{"formula": "tetragonal Ta4N5", "sg": "I4/m, tetragonal", "case": "H_i migration, slowest diffusion direction, almost isotropic, tunneling neglected", "xc": "r2SCAN+rVV10 + harmonic transition-state theory on rescaled r2SCAN geometries and vibrations", "remark": "not checked against measurements", "log10 of the diffusivity in m²/s (100 °C)": -32.9, "log10 of the diffusivity in m²/s (400 °C)": -20.8, "log10 of the diffusivity in m²/s (800 °C)": -15.1, "activation energy of diffusion (Arrhenius slope at 400 °C) [eV]": 2.02, "log10 of the diffusion prefactor D0 in m²/s (400 °C)": -5.7}
{"formula": "tetragonal Ti2N", "sg": "P42/mnm, tetragonal", "case": "Br_i migration, along the slowest direction, in the (001) plane", "xc": "r2SCAN + harmonic transition-state theory", "remark": "not checked against measurements; the small cell strains the saddle, raising its energy; one saddle of the network is mostly a move of host atoms, with an assumed prefactor; rough, as the barrier is comparable to kT", "log10 of the diffusivity in m²/s (100 °C)": -38.2, "log10 of the diffusivity in m²/s (400 °C)": -24.1, "log10 of the diffusivity in m²/s (800 °C)": -17.7, "activation energy of diffusion (Arrhenius slope at 400 °C) [eV]": 2.32, "log10 of the diffusion prefactor D0 in m²/s (400 °C)": -6.7}
{"formula": "tetragonal TiTaN2", "sg": "I41/amd, tetragonal", "case": "H_i migration, along [001], the slowest diffusion direction, tunneling neglected", "xc": "r2SCAN+rVV10 + harmonic transition-state theory on rescaled r2SCAN geometries and vibrations", "remark": "not checked against measurements; the real crystal is probably full of vacancies, unlike this ideal one; most of the impurity would be trapped at vacancies, so a measured diffusivity would be lower", "log10 of the diffusivity in m²/s (100 °C)": -19.6, "log10 of the diffusivity in m²/s (400 °C)": -13.5, "log10 of the diffusivity in m²/s (800 °C)": -10.6, "activation energy of diffusion (Arrhenius slope at 400 °C) [eV]": 1.03, "log10 of the diffusion prefactor D0 in m²/s (400 °C)": -5.8}
{"formula": "hexagonal Ti", "sg": "P63/mmc, hexagonal", "case": "S_i migration, along the fastest diffusion direction, in the (001) plane", "xc": "PBEsol + harmonic transition-state theory on rescaled r2SCAN geometries and vibrations", "remark": "not checked against measurements", "log10 of the diffusivity in m²/s (100 °C)": -19.0, "log10 of the diffusivity in m²/s (400 °C)": -13.1, "log10 of the diffusivity in m²/s (800 °C)": -10.4, "activation energy of diffusion (Arrhenius slope at 400 °C) [eV]": 0.97, "log10 of the diffusion prefactor D0 in m²/s (400 °C)": -5.8}
{"formula": "hexagonal TaN", "sg": "P-62m, hexagonal", "case": "Ar_i migration, kick-out path with Ar replacing lattice N, slowest axis, lying in the (001) plane", "xc": "PBEsol + harmonic transition-state theory on rescaled r2SCAN geometries and vibrations", "remark": "not checked against measurements; the small cell strains the interstitial, raising its energy; the small cell strains the saddle, raising its energy; one saddle of the network is mostly a move of host atoms, with an assumed prefactor; a lower path may have been missed; most of the impurity would be trapped at vacancies, so a measured diffusivity would be lower", "log10 of the diffusivity in m²/s (100 °C)": -53.7, "log10 of the diffusivity in m²/s (400 °C)": -32.2, "log10 of the diffusivity in m²/s (800 °C)": -22.2, "activation energy of diffusion (Arrhenius slope at 400 °C) [eV]": 3.58, "log10 of the diffusion prefactor D0 in m²/s (400 °C)": -5.4}
{"formula": "hexagonal MoP", "sg": "P-6m2, hexagonal", "case": "F_i migration, along the slowest direction, in the (001) plane", "xc": "RPBE + harmonic transition-state theory on rescaled r2SCAN geometries and vibrations", "remark": "not checked against measurements", "log10 of the diffusivity in m²/s (100 °C)": -35.1, "log10 of the diffusivity in m²/s (400 °C)": -22.0, "log10 of the diffusivity in m²/s (800 °C)": -15.9, "activation energy of diffusion (Arrhenius slope at 400 °C) [eV]": 2.19, "log10 of the diffusion prefactor D0 in m²/s (400 °C)": -5.6}